Calculated properties

SiO2, Si recoil, α-quartz structure, bonded to 4 O, 180-atom cell at 0 K, kicked along [0.5 0.5 -1 -0.51], 36° from pointing at a bonded neighbour, on a line that passes 0.7 Å from the O atom 3.4 Å ahead, one trajectory after a recoil of 39.1 eV | DFT-r2SCAN (remark: not checked against measurements) | stored energy of the relaxed damage: 8.24 eV